At the WC level, a C3Hf6N2O(100) slab (C2/m, no. 12) (thickness t = 13.7 Å) shows an E_vac − EF of 2.69 eV.

According to HISS, an AsMo2S2(010) slab (P2_1/m, no. 11) (thickness t = 9.5 Å) has an E_vac − EF of 4.51 eV.

At the HISS level, a (001) slab of CuLi2Sn2 (around 10 angstroms thick, outermost lithium swapped out for silver) shows an E_vac − EF of 4.59 eV.

According to r²SCAN+rVV10, the (0001) surface of Mg6Rh2Pd (P-3m1) (16.9 Å film) has an E_vac − EF of 3.25 eV.

At the PBEsol level, an Al9TaTi2(100) slab (C2/m, no. 12) (thickness t = 20.5 Å) shows an E_vac − EF of 4.29 eV.

According to MS-B86bl, Bi substituting for Te (next to 2 Hf and 1 Pt) in a sheet of Hf2PtSe4Te2 (1 in 10) (remark: doubtful) has an E_vac − EF of 4.52 eV.

According to HSE06, the (100) surface of CaCoSi (P4/nmm) (9.7 Å film) has an E_vac − EF of 3.38 eV.

At the LDA level, an InNTi2(11-20) slab (R3m, no. 160) (thickness t = 7.6 Å) shows an E_vac − EF of 3.65 eV.

At the r2SCAN level, N substituting for S in a sheet of HfS2 (1 in 24) (remark: doubtful) shows an E_vac − EF of 6.95 eV.

At the r2SCAN level, an Ag5Au6Ge(001) slab (Immm, no. 71) (thickness t = 12.2 Å) (remark: doubtful: the k-mesh, or the interpolation on it, may be too coarse) shows an E_vac − EF of 4.62 eV.

At the HSE06 level, an Ir5V(100) slab (Cmmm, no. 65) (thickness t = 3.8 Å) shows an E_vac − EF of 5.33 eV.

At the PBEsol level, a freestanding sheet of HfMoSe8Sn2 (C2/m, no. 12) (N = 2 layers) (remark: not the ground state; doubtful) shows an E_vac − EF of 5.79 eV.

At the HSE06 level, a Pt4Si3Sr2(100) slab (I-4m2, no. 119) (thickness t = 8.3 Å) shows an E_vac − EF of 3.82 eV.

According to r²SCAN+rVV10, a freestanding sheet of NbTe4W has an E_vac − EF of 5.12 eV.

At the PBEsol level, the (11-20) surface of Hf4GaGeC2 (P-6m2) (6.5 Å film) shows an E_vac − EF of 3.36 eV.

At the vdW-DF-C09 level, a Br2Cl4K2Ru(101) slab (I4/mmm, no. 139) (thickness t = 11.4 Å) shows an E_vac − EF of 5.48 eV.